Calculated properties

Q: What does r2SCAN+D3(BJ) give for C12H11Cl3CoN6 (space group P-1, No. 2) (under 3 GPa)?
A: The max. atomic spin moment ms is 2.445 Bohr magnetons.

Q: What does HSE06 give for Mg5FeS6 (space group C2/m, No. 12)?
A: The max. atomic spin moment ms is 3.591 Bohr magnetons.